Simulation summary

With MACE-MPA-0 (machine-learned potential), we obtain for Ni3InBi [P-6m2, #187] a single-crystal elastic constant C44 of 36.33 GPa, a ν (Hill average) of 0.327, an aggregate compressional wave velocity VP of 3.915 km/s, a transverse sound velocity vt of the polycrystalline aggregate of 1.985 km/s and an elastic Debye temperature θD of 258.4 K.

With AM05, we obtain for lanthanum nitride [Fm-3m, #225] (keeping the LaO lattice) a single-crystal elastic constant C44 of 61.70 GPa, a ν (Hill average) of 0.314, an aggregate compressional wave velocity VP of 5.927 km/s, a transverse sound velocity vt of the polycrystalline aggregate of 3.088 km/s and an elastic Debye temperature θD of 403.8 K. Measurements on unstrained LaN (B1, Fm-3m) find a Debye temperature of 300 K (calorimetric, computed per mole of metal atoms only, low-temperature specific heat).

Calculations on Cs4RhAuC4 [P-3m1] with PET-OMat-S (machine-learned potential) yield a single-crystal elastic constant C44 of 2.51 GPa.

With PET-OMAD-S (machine-learned potential), we obtain for Hf2Ti2VN5 [R-3m, #166] a single-crystal elastic constant C44 of 190.8 GPa, a ν (Hill average) of 0.261, an aggregate compressional wave velocity VP of 6.958 km/s, a transverse sound velocity vt of the polycrystalline aggregate of 3.958 km/s and an elastic Debye temperature θD of 608.9 K.

With GFN1-xTB (tight binding), we obtain for Ga3BP4 [R3m, #160] a single-crystal elastic constant C44 of 38.99 GPa, a ν (Hill average) of 0.292, an empirical-model Hv of 6.049 GPa, an aggregate compressional wave velocity VP of 6.174 km/s, a transverse sound velocity vt of the polycrystalline aggregate of 3.347 km/s and an elastic Debye temperature θD of 409.9 K.

Calculations on BP [P63/mmc] with r2SCAN+rVV10 yield a single-crystal elastic constant C44 of 7.65 GPa and a ν (Hill average) of 0.219. Experimentally, BP (F-43m) has a Poisson's ratio of 0.19.

With EAM (force field), we obtain for Co4Cu3Al7 [P3m1, #156] (remark: doubtful: it relaxed to a cell whose proportions differ from the given one's by over 8%) a single-crystal elastic constant C44 of 30.04 GPa, a ν (Hill average) of 0.326, an aggregate compressional wave velocity VP of 4.848 km/s, a transverse sound velocity vt of the polycrystalline aggregate of 2.465 km/s and an elastic Debye temperature θD of 341.8 K.

With SevenNet-l3i5 (machine-learned potential), we obtain for BaPbF4 [R-3m, #166] a single-crystal elastic constant C44 of 25.81 GPa, a ν (Hill average) of 0.330, an aggregate compressional wave velocity VP of 3.940 km/s, a transverse sound velocity vt of the polycrystalline aggregate of 1.987 km/s and an elastic Debye temperature θD of 247.4 K.